Calculated properties

At the r²SCAN molecular dynamics level, the recoil ejection of Ru from the surface of pristine Ru(10-10) (one recoil event of 8.388 eV, momentum normal to the surface and toward the vacuum, outermost Ru held to the surface by 8 Ru–Ru bonds, 0.92 nm² cell at 0 K) shows a Ru rise (t = 14.47 fs) of 0.56 angstrom, a Ru rise (t = 26.91 fs) of 1.01 angstrom, a Ru rise (t = 43.72 fs) of 1.54 angstrom, a Ru rise (t = 63.71 fs) of 2.07 angstrom, a Ru rise (t = 84.07 fs) of 2.52 angstrom and a Ru rise (t = 114.57 fs) of 3.04 angstrom.